Simulation summary

| compound | space group | method | result |
|---|---|---|---|
| B4 Gd2 O9 | P-1 | r2SCAN meta-GGA | energy offset of the next same-spin conduction band 0.00 eV; m_h 7.8 m₀; effective hole mass for density of states calculations 8.5 m₀; N_V (300 K) 6.2e+20 cm^-3; VB1–VB2 splitting in the spin channel of the VBM 0.09 eV |
| F6 Fr1 Os1 | R-3 | r2SCAN meta-GGA | energy offset of the next same-spin conduction band 0.01 eV; effective hole mass for density of states calculations 49 m₀; N_V (300 K) 8.7e+21 cm^-3; VB1–VB2 splitting in the spin channel of the VBM 0.00 eV |